Calculated properties

crystal & system & functional & remark & result \\
\hline
polar orthorhombic (Pca21) Hf₀.₅Zr₀.₅O₂ with Ce on 6.25% of the cation sites & film orientation (001), biaxial strain -1%, one Hf₁₅Zr₁₅Ce₂O₆₄ SQS, switching path: uniform, via tetragonal & r2SCAN+rVV10 & this method missed its lab check; real films switch at far lower fields & intrinsic switching field from the maximum slope of the energy path, forward 12.6 MV/cm; intrinsic Ec from the steepest slope of the path (backward) 12.1 MV/cm \\
otherwise Cl-covered Si(001)-2×1 & reaction C2H2(g) → C2H2* (addition to dangling bonds; one C atom bonds to each site) at the two atoms of one dimer (bare Ge and bare Ge), 2.36 nm² cell & transition-state theory on ωB97M-V//r2SCAN+rVV10 with a CCSD(T) cluster correction & r2SCAN+rVV10 missed its lab check on barriers & log10 k_ads→TS (k in s⁻¹) at 800 °C 10.6; log10 k_ads→TS (k in s⁻¹) at 1000 °C 10.9 \\